Calculated properties

r2SCAN meta-GGA run on Ba₂VMoO₆ (Fm3̄m, no. 225) finished: magnetic moment per atom = 0.00 Bohr magnetons per atom
r2SCAN meta-GGA run on Pd6ThO8 (Fm-3m) finished: magnetic moment per atom = 0.00 Bohr magnetons per atom
r2SCAN+rVV10 run on KGaTe2 (C2/c) finished: magnetic moment per atom = 0.00 Bohr magnetons per atom
r2SCAN+U+rVV10 run on MoOF₃ (Cm, no. 8) finished: magnetic moment per atom = 0.00 Bohr magnetons per atom